Simulation summary

Formula, System, Theory, Remark, Quadrupole coupling C_Q of ¹⁷O [MHz]
amorphous InGaZnO4, "O atom (bonded to 1 In, 1 Ga and 1 Zn; 2.77 Å from the defect) at an O vacancy holding one H (charge -1; as H on metal; the missing O was bonded to 2 Ga and 1 Zn; nearest metals Ga at 1.9 Å, Zn at 2.1 Å, Ga at 2.7 Å, Ga at 3.1 Å and Zn at 3.4 Å)", LAK on r²SCAN geometries, "such values missed their lab check; a learned potential made the glass; it may ionize in a larger cell; metals trap two of the electrons, and in HSE06 such forms are almost never as stable as charge +1", 3.91